Simulation summary

Task: estimate the vdW-DF2 result for rhombohedral Mg₄Zn₃O₇ [R-3m] (R-3m ordered phase, 29% dissimilar pairs).
Answer: theoretical E_g^dir 2.539 eV

Task: estimate the DFT-PBE result for trigonal lanthanum yttriate [P3m1] (same cell size and shape as LaScO₃).
Answer: theoretical E_g^dir 4.492 eV

Q: What does DFT (LDA) give for hexagonal AlBNP [P-6m2] (-1% axial strain in the [11-20] direction) (remark: doubtful: the gap is so narrow that the bands may be crossed or inverted)?
A: The theoretical E_g^dir is 0.409 eV.

Task: estimate the HSEsol result for trigonal ZnCd₅Te₆ [P31m] (biaxially strained by -1% in the (0001) plane).
Answer: theoretical E_g^dir 1.428 eV

Q: What does DFT-PBEsol give for cubic Li₃NbS₄ [P-43m]?
A: The theoretical E_g^dir is 3.073 eV.

Q: What does PBE0@PBE give for double perovskite strontium magnesium tungstate [I4/m] (biaxially strained by -2.4% in the (001) plane)?
A: The theoretical E_g^dir is 5.603 eV.
When unstrained Sr2MgWO6 (I4/m) is measured, the optical gap is 3.6 eV (onset of absorption, approximate).

Q: What does hybrid DFT (HSE06) give for tetragonal Pb₂TiSnO₆ [P4/mmm]?
A: The theoretical E_g^dir is 3.016 eV.

Q: What does hybrid DFT (HSE06) give for TiSiC2 [P3m1]?
A: The theoretical E_g^dir is 2.232 eV.

Q: What does DFT (LDA) give for monoclinic ordered MoTe₁.₇₅S₀.₂₅ [Cm]?
A: The theoretical E_g^dir is 0.781 eV.

Q: What does LAK give for monoclinic Zn₆WTeN₈ [Pm] (+2.4% axial strain in the [001] direction)?
A: The theoretical E_g^dir is 1.895 eV.

Task: estimate the HSE06@PBE result for tetragonal ordered Mg₀.₅Cd₀.₅GeP₂ [I-4].
Answer: theoretical E_g^dir 2.131 eV

Q: What does rVV10 give for orthorhombic AlB₂N₃ [Fmm2] (pressurized to 1 GPa)?
A: The theoretical E_g^dir is 3.599 eV.